First-principles data

With r²SCAN, we obtain for substitutional C on an O site with added H near the amorphous Al₂O₃/amorphous InGaZn₄O₇ interface (a-Al₂O₃ side of interface 1, d = 0.3 Å) (remark: one site in one model; includes a wider rearrangement of the stack; not checked against measurements) a binding energy (positive if bound) relative to interstitial H 6.9 Å into the amorphous InGaZn₄O₇, Fermi level at the CBM of amorphous InGaZn₄O₇ of -0.38 eV.